Simulation summary

orthorhombic silicon disulfide (010)/orthorhombic germanium difluoride (100) / r²SCAN+rVV10 / work of separation 0.120 J/m2 / shortest film–substrate distance 3.41 Å / interfacial dipole 0.0433 eV
bilayer CrOCl / r²SCAN+rVV10 (remark: this method failed a lab check: normal stiffness) / interfacial normal stiffness 45.0 GPa/nm
bcc molybdenum(100) on monoclinic scandium tantalate (010) / r²SCAN+rVV10 with HSE06 band edges (remark: this method failed a lab check: a barrier's change between two metals on one substrate) / Schottky barrier height for electrons 1.10 eV / Schottky barrier height for holes 4.70 eV
CH on MoSTe / r²SCAN+rVV10 / areal binding energy 15.2 meV Å⁻² / van der Waals gap 3.04 Å / interfacial dipole -0.0606 eV